First-principles data

| compound | symmetry | system | theory | remark | binding energy of interstitial Cl to the vacancy (positive if they attract, without zero-point energy) [eV] | binding energy of interstitial Cl to the vacancy (positive if they attract, with zero-point energy) [eV] |
|---|---|---|---|---|---|---|
| orthorhombic Si2 Ti1 | #63 | Cl bound to the Ti vacancy, Cl adjacent to 8 Si | DFT-r2SCAN | not checked against measurements | 2.92 | 2.96 |
| cubic Ni3 Si1 | #221 | Cl bound to the Ni vacancy, Cl with 4 Ni and 4 Si neighbors | DFT-r2SCAN | not checked against measurements; the small cell strains the interstitial, raising its energy | 4.15 | 4.17 |
| cubic C1 Hf1 | #225 | Cl bound to the Hf vacancy, Cl environment: 5 Hf + 5 C, off-lattice host C | DFT-r2SCAN | not checked against measurements; the lone vacancy reconstructs, with host C displaced off the lattice sites | 6.41 | 6.41 |